MACE-MPA-0 (machine-learned potential) gives NiLaCa₂Ba (space group #123) (remark: without LO-TO splitting) a highest Γ-point phonon frequency of 184 cm^-1. DFT (PBEsol) predicts that LuCuSi (space group P63/mmc) (remark: without LO-TO splitting) has a highest Γ-point phonon frequency of 354 cm^-1. r2SCAN meta-GGA gives PtTa₃ (space group #223) (remark: without LO-TO splitting) a highest Γ-point phonon frequency of 249 cm^-1. r2SCAN meta-GGA gives Zn2Si (space group Fm-3m) (remark: without LO-TO splitting) a highest Γ-point phonon frequency of 243 cm^-1. DFT (PBEsol) gives Zn₄BeS₃Te₂ (space group #160) (remark: without LO-TO splitting) a highest Γ-point phonon frequency of 503 cm^-1. DFT (PBEsol) gives InZrSc (space group #107) (remark: without LO-TO splitting) a highest Γ-point phonon frequency of 230 cm^-1. optPBE-vdW gives Sr₂CN₂F₂ (space group #164) (under uniaxial strain of -1% in the [1-100] direction) (remark: without LO-TO splitting) a highest Γ-point phonon frequency of 2075 cm^-1. r2SCAN meta-GGA predicts that Hg8S6TeSe (space group Pm) (remark: without LO-TO splitting) has a highest Γ-point phonon frequency of 270 cm^-1.